Relaxed structures from a DFT study of the aqueous cleavage of the Zr-O bond of Zr(OH)3-OZr(OH)3 (a cluster model of ZrO2) by OH⁻; 1 further explicit water, hydrolysis

They can include metastable forms and fragments. Learned potentials proposed many of the starting structures.

The reactants' complex (9 H, 9 O and 2 Zr atoms, charge -1, singlet), relaxed in B3LYP-D4 in a continuum of water:
20
pbc="F F F"
O 1.104 -0.978 -2.901
Zr 1.374 -1.008 -0.867
O 1.445 -3.056 -0.887
O 3.229 -0.978 0.041
O -0.279 -0.841 0.231
Zr -1.674 0.31 1.009
O -1.453 0.901 2.944
O -2.843 1.392 -0.269
O -3.061 -1.094 1.415
O -0.233 2.055 0.554
O 1.627 1.107 -0.887
H 1.067 -0.112 -3.333
H 2.158 -3.688 -1.046
H 3.629 -1.837 0.237
H -0.808 1.584 3.179
H -3.748 1.093 -0.44
H -3.963 -1.025 1.754
H 0.553 1.758 -0.046
H -0.605 2.86 0.165
H 2.481 1.557 -0.854

The products' complex (9 H, 9 O and 2 Zr atoms, charge -1, singlet), relaxed in B3LYP-D4 in a continuum of water:
20
pbc="F F F"
O 1.355 -0.013 1.447
Zr 1.133 1.245 -0.159
O 0.485 0.341 -1.887
O 3.099 1.109 -0.697
O -0.821 1.718 0.396
Zr -1.834 -2.011 0.254
O -2.622 -0.256 0.703
O -0.253 -2.232 1.439
O -3.048 -3.599 0.41
O -1.128 -1.852 -1.597
O 1.424 3.277 -0.017
H 2.25 -0.25 1.73
H 1.139 0.182 -2.584
H 3.823 1.733 -0.832
H -2.02 0.537 0.616
H 0.374 -1.465 1.491
H -3.956 -3.596 0.747
H 2.313 3.603 -0.217
H -0.535 -1.076 -1.775
H -1.178 2.606 0.531
